DFT results

Crystal	Space group	System	Functional	Remark	Result
w-aluminium nitride	-	Hf$_{Al}$-Hf$_{Al}$ complex, charge -1, spin 1/2, about Cs symmetry, nucleus: Al with 4 N at 1.77 to 1.90 Å, 3.32 Å from the atom with the most spin	HSE06	-	²⁷Al quadrupolar coupling constant -5.09 MHz; EFG asymmetry parameter η 0.80; Voronoi spin population of the atom 0.010 electrons; PAW-sphere s spin population of the atom 0.004 electrons; N$_p$↑ − N$_p$↓ in the atom's PAW sphere 0.005 electrons; N$_d$↑ − N$_d$↓ in the atom's PAW sphere 0.001 electrons
α-Al2O3	R-3c	Cl on O's site next to Ga on Al's site, charge +2, spin 1/2, about C1 symmetry, nucleus: Al with 6 O at 1.83 to 1.98 Å, 1.94 Å from the atom with the most spin	r2SCAN on HSE06 geometries	the sign means little, as η is near 1	²⁷Al quadrupolar coupling constant 2.43 MHz